Compound & Symmetry & Case & Functional & Remark & Result & observed \\
\hline
TaReS2Te2 & #44 & - & DFT-PBE & doubtful: it includes the strain energy of another functional's geometry & ΔHf -0.55 eV atom⁻¹ & - \\
YAuSn & #186 & - & SCAN & - & N(E) within ~0.4 eV of EF 0.211 states/eV per atom & - \\
GeSi11 & Pmm2 & neutral Si vacancy (site 3 of 7), 24-atom cell & DFT-HSE06 & doubtful: the step to a band edge, which was taken from another method's bands, may not hold here & calculated energy of the lowest unoccupied state relative to the highest occupied state 0.000 eV & - \\
(11-20) AlB2-type zirconium boride surface & - & 9.4 Å film & DFT (LDA) & doubtful: the k-mesh, or the interpolation on it, may be too coarse & N(E) within ~0.2 eV of EF 0.449 states/eV per atom & - \\
MgZnGe2O6 & #8 & - & DFT-PBEsol & - & density 5.078 g cm⁻³; mean NN distance 1.835 Å; a-axis lattice constant 11.97 Å; unit-cell parameter b 2.985 Å; c-axis length 6.336 Å; angle β between the conventional lattice vectors a and c 107.1 degrees & - \\
AlVSe2S2 & #6 & atomically thin sheet, 1 layer & PBE+D3(BJ) & - & magnetic moment per atom 0.06 μB/atom & - \\
Co2NiSi6 & #139 & Cu replacing Ni (Cu_Ni), 1 in 5 & DFT-PBE & - & N(E) within ~0.4 eV of EF 0.233 states/eV per atom & - \\
Cd2As3P & #5 & - & DFT-r2SCAN & - & effective mass of electrons 0.25 m₀ & - \\
Ge2SSe & #31 & - & rev-vdW-DF2 & - & a-axis lattice constant 3.785 Å; unit-cell parameter b 21.61 Å; c-axis length 4.366 Å & - \\
IrPt3Ge2Si2 & #6 & - & revPBE & - & N(E) within ~0.4 eV of EF 0.264 states/eV per atom & - \\
(001) rock salt caesium chloride surface & #225 & 10.3 Å film & DFT-HSE06 & - & IP 6.67 eV & CsCl (Pm-3m): ionisation energy = 7.71 eV (photoelectric threshold) \\
MoRu3 & #194 & neutral Ru vacancy (V_Ru), 24-atom cell & r²SCAN+D3(BJ)-ATM & - & N(E) within ~0.4 eV of EF 0.956 states/eV per atom & - \\